Simulation summary

crystal & symmetry & case & theory & remark & result \\
\hline
Ge(100)-(2×1), with one H on each dimer atom & - & Cl atom (bonded to Ge of the surface; one of 2 alike) of reacted Cl2 (split into 2 × Cl (on Ge)), coverage 0.78 per nm² & PBEsol ΔSCF on r2SCAN+rVV10 geometries & not checked against measurements; other products may be lower & ΔBE(Cl 2p3/2) vs. Cl bonded to Cl in Cl2(g) -4.73 eV \\
Ti5Si3 & P63/mcm & vacancy-mediated Ca diffusion, Ti-site substitutional–vacancy pair, vacancy also on the Ti site & r2SCAN & - & magnetic moment of the calcium atom in the minimum-energy configuration 0.01 μB; ground-state relaxation volume 7.2 Å^3; shortest Ca–Si interatomic distance in the most stable configuration 2.69 Å; shortest Ca–Ti interatomic distance in the most stable configuration 3.13 Å \\
uncharged 180° domain wall in an SnS-type monolayer of Sn2SSe (Sn and S above, Sn and Se below) & - & started on a row with a lower metal, two walls per 6 cells & LDA & not checked against measurements; the wall may be at a saddle, and functionals differ widely & domain wall energy (negative if stripe domains are favored) 7.63 meV/Å; polar displacement ratio u_max/u_0 (peak between walls over uniform layer) 0.53 \\
sapphire (Al2O3) & - & Y_Al–Y_Al center, charge -1, spin 1/2, about C1 symmetry, nucleus: Y with 7 O at 2.08 to 3.05 Å, part of the defect and with the most spin & HSE06 & hardly checked against measurements for such a metal; the orbital term is left out, and may be large; the isotropic part lacks core polarization & ⁸⁹Y Fermi contact coupling a_iso -82.6 MHz; anisotropic ⁸⁹Y hyperfine parameter b (A∥ = a + 2b) -7.41 MHz \\
InP & F-43m & O on P's site at the P core of the perfect 60° dislocation, Burgers vector 1/2⟨110⟩, line along ⟨110⟩, glide plane (111), core structure: glide set, with a 5/7 ring and a single period, one defect per 16.7 Å of line & r2SCAN & not checked against measurements & Fermi level above the bulk VBM at which the defect in the bulk changes between charge states +1 and 0 0.87 eV \\
hydroxylated α-cristobalite SiO2(101) (4.9 OH/nm², single silanols) & - & etch step (*O)SiCl3 + Cl2(g) → *OCl + SiCl4(g) (Cl2 breaking the last Si-O back bond; once the site has reacted with 2 HCl), simulation cell of 1.63 nm² & HSE06-D3(BJ)//r2SCAN+rVV10 with a CCSD(T) cluster correction & r2SCAN+rVV10 missed its lab check on barriers; a lower path may exist & activation barrier relative to the adsorbed reactants 3.40 eV; transition-state energy minus the sum of the isolated reactant energies 3.12 eV; energy barrier for the back reaction from the adsorbed product complex 1.86 eV; effective activation energy E_a,eff (largest rise from any state to any subsequent state, desorption included) 3.40 eV \\
bimolecular gas-phase exchange HfI4 + BCl3 → HfClI3 + BCl2I & - & - & r2SCAN-D4//ωB97X-D3(BJ) & not checked against measurements & ΔH_TS (298 K, singlet, step 1 of 2, vs. separated reactants) 19.5 kJ mol⁻¹ \\
H at an interstitial site in amorphous In-Sn-Zn oxide (In:Sn:Zn = 4:1:1 at. ratio) & - & model 3 (150 atoms/cell) & HSE06 (relaxed in HSE06) + transition-state theory with r2SCAN prefactors & a learned potential made the glass; the activation energy is too high, to judge by measurements on In-Ga-Zn oxides; the highest saddle's energy is only estimated & activation energy for defect diffusion (charge +1, 100–400 °C) 1.25 eV; log₁₀(D₀ / cm² s⁻¹) for charge state +1, 100–400 °C -0.7 \\
amorphous In-Ga-Zn oxide (In:Ga:Zn = 1:3:6) & - & O atom (neighbours Zn at 1.98 Å (which has 4 O), Zn at 2.03 Å (5 O), Zn at 2.05 Å (4 O), In at 2.18 Å (5 O)), defect-free, quenched sample 8, 1 eV broadening, energy scale calibrated to ZnO's measured peak & r2SCAN with a full core hole & not checked against measurements; a learned potential made the glass & O K-edge σ_abs at peak 1 of 2 1.09 Mb; oxygen K-edge photoabsorption cross section at peak 2 of 2 0.77 Mb \\
decomposition of chemisorbed or physisorbed Hf(NH2)I4 to surface-bound Hf(NH2)I3 and I on Hf/N-terminated HfN(100) & - & - & harmonic transition-state theory on rev-vdW-DF2 & this method missed its lab check on barriers & log₁₀ of the forward rate constant k_f (s⁻¹) at 200 °C 9.5; log₁₀ of the forward rate constant k_f (s⁻¹) at 300 °C 10.1; log₁₀ of the forward rate constant k_f (s⁻¹) at 400 °C 10.4; log10 of the backward rate constant in site⁻¹ s⁻¹ at 300 °C and unit coverages 2.2 \\
wurtzite ZnO & - & Si_Zn–Ag_Zn center, charge +2, spin 1/2, about C1 symmetry, nucleus: Zn with 4 O at 1.96 to 1.98 Å, 3.1 Å from the atom with the most spin & r2SCAN on HSE06 geometries & the sign means little, as η is near 1 & ⁶⁷Zn quadrupolar coupling constant C_Q -4.89 MHz \\
4H-SiC & - & Mg_Si–C_Si center, most stable geometry for each charge state & DD-r2SCAN & the spin is unsure; not checked against measurements & algebraically smallest eigenvalue of P_ij, the elastic dipole tensor, in the 0 charge state (positive if the crystal expands) -3.2 eV; middle principal value of the elastic dipole tensor P_ij at q = 0 (positive = expands the crystal) -0.7 eV; largest eigenvalue of the defect force-dipole tensor at charge 0 (positive when the defect expands the lattice) 16.2 eV \\
gaseous Bi(NMe2) & - & name: (dimethylamido)bismuth & G0W0@ωB97X-D3(BJ)//ωB97X-D3(BJ) & not checked against measurements; a ground state's spin is unsure & ionization energy of occupied level 13, counted from the highest, degenerate levels grouped 18.4 eV; ionization energy of occupied level 14, counted from the highest, degenerate levels grouped 20.1 eV; ionization energy of occupied level 15, counted from the highest, degenerate levels grouped 20.1 eV; ionization energy of occupied level 16, counted from the highest, degenerate levels grouped 22.8 eV; ionization energy of occupied level 17, counted from the highest, degenerate levels grouped 27.2 eV \\
m-Hf0.5Zr0.5O2 (-111) slab in vacuum (P21/c, 6 cation layers) & - & Hf/Zr alternating plane by plane, clean surfaces, 2 substitutional Lu at Hf sites with 1 O vacancy in a 44 Å² lateral cell, dopants in the surface cation layer & LDA on r2SCAN+rVV10 geometries & not checked against measurements & Lu solution energy with bixbyite Lu2O3 as source and monoclinic HfO2 as sink -0.157 eV per Lu; change in E_vac(dopant side) − E_vac(far side) due to doping -0.85 eV \\
Ta2Si & I4/mcm & free-standing 0.64 nm diameter [001] nanowire, 10 atoms per repeat, as Ta6Si4, 300 K, current along the wire & RPBE on rescaled r2SCAN geometries & not checked against measurements; functionals differ widely on its moments & ballistic conductance for a Fermi level shift of -0.2 eV 2.52 G₀; ballistic conductance for a Fermi level shift of -0.1 eV 0.959 G₀; ballistic conductance for a Fermi level shift of +0.1 eV 0.663 G₀; ballistic conductance for a Fermi level shift of +0.2 eV 1.00 G₀ \\
clean (-111) face of HfO2 in the monoclinic phase & - & O atom (bonded to C, and to Hf of the surface) of intact adsorbed CF3COOH, at a coverage of 0.76/nm² & PBEsol ΔSCF on r2SCAN+rVV10 geometries & its lab check passed, but had no case like this; at best metastable, as a reacted form is lower; a bond of the surface opens & O 1s core ionization energy (relative to the vacuum level of the surface with no adsorbate, calibrated using one experimental peak) 536.80 eV; ΔBE(O 1s) vs. the substrate peak 1.15 eV \\
beta-Ga2O3 & C2/m & S_O defect, O site type: 3 × Ga at mean 1.91 Å, spin polarization 0 μB at q = +4 and 1 μB at q = +3, metastable minimum used for q = +4 & r2SCAN & it has rearranged away from the named sites; the same atoms are lower as another defect; one charge is never the lowest (negative U); the carrier changes its orbital on the way; from an extrapolated curve; such barriers missed their lab check, and real ones can be far lower & E_b,n (classical, CC diagram, q = +4 before capture) 0.01 eV; nonradiative electron capture barrier in the Marcus approximation, charge state +4 before capture 0.06 eV \\
WSi2 & I4/mmm & vacancy-mediated Fe diffusion, W-site substitutional–vacancy pair, vacancy also on the W site & r2SCAN & - & net atomic charge of Fe from Bader analysis, lowest-energy state 0.12 e; magnetic moment of the iron atom in the minimum-energy configuration 1.86 μB; ground-state relaxation volume -6.0 Å^3; shortest Fe–Si interatomic distance in the most stable configuration 2.54 Å; shortest Fe–W interatomic distance in the most stable configuration 3.19 Å \\
gas-phase proton-transfer reaction W(NH2)3Cl2 + NH3 → W(NH2)4Cl + HCl & - & - & CCSD(T)//ωB97X-D3(BJ) & the same calculation in ωB97M-V missed its lab check on activation energies; the saddle lies below the separated products; strong spin-orbit coupling is left out; its basis overbinds saddles with such heavy atoms, so the barrier is probably too low & enthalpy of activation at 298 K (doublet pathway, from separated reactants) 27.5 kJ mol⁻¹ \\
near-interface V_Ga at Al2O3/In0.5Ga0.5As(110) & - & d = 1.0 Å from interface 1 on the In0.5Ga0.5As side, upper In0.5Ga0.5As (110) face contacting Al2O3, 3×As + 1×O coordination & HISS & one site in one model; one charge is only metastable; includes a wider rearrangement of the stack; the carrier is trapped on other atoms nearby; the same calculation in HSE06 missed its lab check & -2/-3 trap level above the In0.5Ga0.5As valence band edge 1.09 eV \\
initially bare (100) surface of ZrN after replacing 2.4 N per nm² with 2 O each & - & removal of one surface atom as Zr(g), surface area of 0.84 nm² per cell & RPBE//r2SCAN+rVV10 & not checked against measurements; a rebuilt layer, which a real surface needn't reach; an upper bound & lowest removal energy found among the sites, with any ligands supplied by the surface 7.15 eV \\
the reaction C2H5* → C2H4* + H* on Al-terminated D023-ZrAl3(110) & - & - & rev-vdW-DF2 & not checked against measurements & ΔE_rxn (species adsorbed separately) 0.09 eV \\
bulk diffusion of Mo in Ru & - & - & r2SCAN & this method missed its lab check & Arrhenius activation energy for diffusion, including any point-defect formation term 5.26 eV \\
single Zn adatom on bare rutile TiO2(110) & - & unreacted with the surface & PBEsol & the same calculation in r2SCAN+rVV10 missed its lab check; depends on the slab's thickness & adatom adsorption energy vs. free atom, sign chosen so that positive means bound 0.25 eV \\